Computed values

Ca2AsI (R-3m, rhombohedral) / HSE06 / computed lowest direct bandgap 2.64 eV / calculated density 3.74 g/cm3 / energy relative to competing phases -38 meV per atom
InZn2LiTe4 (I-42m, tetragonal) / HSE06 / computed lowest direct bandgap 2.19 eV / calculated density 5.14 g/cm3 / energy relative to competing phases 7 meV per atom